According to PBEsol, interstitial C at the Σ = 51 asymmetric grain boundary (1 -4 0)/(-10 -2 7) (48.9°) in bcc-Mo (MLFF-screened site, rank 37 out of 123 counting from the most stable, areal solute concentration 0.81 atoms/nm²) (remark: not checked against measurements; the solute changed the boundary's structure) has a segregation energy E_seg, referenced to the lowest-energy site in bulk Mo (negative means segregation is favorable) of -1.41 eV.